First-principles data

Formula	Space group	Theory	Remark	Result
Sr2MnMoO6	P1	r2SCAN+U	-	elastic constant C45 3.6 GPa; elastic constant C46 -8.9 GPa; elastic constant C56 -7.8 GPa
CrSbO5	C2/c	r2SCAN+U	-	elastic constant C11 75.2 GPa; elastic constant C12 60.0 GPa; elastic constant C13 34.7 GPa; elastic constant C22 123 GPa; elastic constant C23 38.5 GPa; elastic constant C33 197 GPa
Cu2YO4	C2/c	r2SCAN	-	elastic constant C46 -6.7 GPa
AlRhCoZr	F-43m	r2SCAN	-	elastic constant C11 264 GPa; elastic constant C12 127 GPa; elastic constant C44 92.9 GPa
C5H13KN2O9P2	P-1	r2SCAN+rVV10	-	elastic constant C44 12.4 GPa; elastic constant C55 11.5 GPa; elastic constant C66 11.5 GPa; elastic constant C14 -3.9 GPa; elastic constant C15 -3.7 GPa; elastic constant C16 0.5 GPa
B6Sb	R-3m	r2SCAN	-	elastic constant C11 398 GPa; elastic constant C12 105 GPa; elastic constant C13 48.3 GPa; elastic constant C33 325 GPa; elastic constant C44 141 GPa; elastic constant C14 -4.7 GPa
Ti4NbRu	C2/m	r2SCAN	-	elastic constant C44 56.9 GPa; elastic constant C55 54.7 GPa; elastic constant C66 67.3 GPa; elastic constant C15 4.2 GPa; elastic constant C25 -1.8 GPa; elastic constant C35 -3.0 GPa
Y3Mg3Cu2Ga	P-62m	r2SCAN	-	elastic constant C11 84.9 GPa; elastic constant C12 38.8 GPa; elastic constant C13 63.1 GPa; elastic constant C33 62.9 GPa; elastic constant C44 48.6 GPa
NH4VP2O7	P2_1/c	r2SCAN+U	-	elastic constant C46 0.2 GPa
KEuGeS4	P21	r2SCAN+rVV10	-	elastic constant C11 65.7 GPa; elastic constant C12 18.5 GPa; elastic constant C13 12.2 GPa; elastic constant C22 33.2 GPa; elastic constant C23 15.2 GPa; elastic constant C33 38.4 GPa
YRuRh2B	P4/mmm	r2SCAN	-	elastic constant C11 392 GPa; elastic constant C12 105 GPa; elastic constant C13 103 GPa; elastic constant C33 402 GPa; elastic constant C44 93.7 GPa; elastic constant C66 83.8 GPa
RuZrSc4	P4/mmm	r2SCAN	-	elastic constant C11 161 GPa; elastic constant C12 30.5 GPa; elastic constant C13 50.9 GPa; elastic constant C33 94.5 GPa; elastic constant C44 42.8 GPa; elastic constant C66 20.7 GPa
GaNi2SbO6	R3	r2SCAN+U	-	elastic constant C15 11.4 GPa
Y6Ge3SeS2	C2/m	r2SCAN	-	elastic constant C11 160 GPa; elastic constant C12 31.5 GPa; elastic constant C13 27.6 GPa; elastic constant C22 129 GPa; elastic constant C23 58.2 GPa; elastic constant C33 134 GPa
Sr3Fe2Se6O18	R-3c	r2SCAN+U	-	elastic constant C11 107 GPa; elastic constant C12 41.7 GPa; elastic constant C13 38.6 GPa; elastic constant C33 56.2 GPa; elastic constant C44 33.0 GPa; elastic constant C14 9.0 GPa
Bi12MnO20	C2	r2SCAN+U	-	elastic constant C44 25.4 GPa; elastic constant C55 43.9 GPa; elastic constant C66 24.5 GPa; elastic constant C15 0.7 GPa; elastic constant C25 -4.0 GPa; elastic constant C35 0.6 GPa
AuAgSr2O4	C2/m	r2SCAN	-	elastic constant C44 23.5 GPa; elastic constant C55 42.2 GPa; elastic constant C66 37.0 GPa; elastic constant C15 -0.3 GPa; elastic constant C25 4.2 GPa; elastic constant C35 3.0 GPa
SnGeO3	P2_1/c	r2SCAN+rVV10	elastically unstable	elastic constant C11 21.6 GPa; elastic constant C12 7.6 GPa; elastic constant C13 19.3 GPa; elastic constant C22 16.7 GPa; elastic constant C23 1.1 GPa; elastic constant C33 144 GPa
BaMg2Ni	Cmcm	r2SCAN	-	elastic constant C11 54.8 GPa; elastic constant C12 21.4 GPa; elastic constant C13 30.5 GPa; elastic constant C22 37.7 GPa; elastic constant C23 16.2 GPa; elastic constant C33 55.0 GPa
lithium nickel fluorosulfate (LiNi(SO4)F)	P-1	r2SCAN+U	-	elastic constant C44 48.4 GPa; elastic constant C55 31.4 GPa; elastic constant C66 25.8 GPa; elastic constant C14 11.3 GPa; elastic constant C15 -3.3 GPa; elastic constant C16 -14.3 GPa
ZnCu4Sc5	P4/mmm	r2SCAN	-	elastic constant C11 138 GPa; elastic constant C12 69.2 GPa; elastic constant C13 71.7 GPa; elastic constant C33 135 GPa; elastic constant C44 57.0 GPa; elastic constant C66 56.4 GPa
C12H15N3O	P-1	r2SCAN+rVV10	-	elastic constant C45 -1.8 GPa; elastic constant C46 3.6 GPa; elastic constant C56 -0.9 GPa
MgAl2B6	P6/mmm	r2SCAN	-	elastic constant C11 584 GPa; elastic constant C12 91.2 GPa; elastic constant C13 -25.0 GPa; elastic constant C33 465 GPa; elastic constant C44 56.8 GPa
TiAsS	Immm	r2SCAN	-	elastic constant C11 186 GPa; elastic constant C12 36.0 GPa; elastic constant C13 76.6 GPa; elastic constant C22 302 GPa; elastic constant C23 44.8 GPa; elastic constant C33 189 GPa